DFT results

r2SCAN run on Zn4P2Se (No. 119), temperature: 300, doping: 18 finished: conductivity mass with 10¹⁸ electrons per cm³ at 300 K = 0.17 mₑ, complexity factor with 10¹⁸ electrons per cm³ at 300 K = 1.0, peak power factor with electrons at 300 K for 10 fs along the best axis = 10.6 μW/(cm K²), conductivity mass with 10¹⁸ holes per cm³ at 300 K = 0.40 mₑ, complexity factor with 10¹⁸ holes per cm³ at 300 K = 3.3, peak power factor with holes at 300 K for 10 fs along the best axis = 11.9 μW/(cm K²)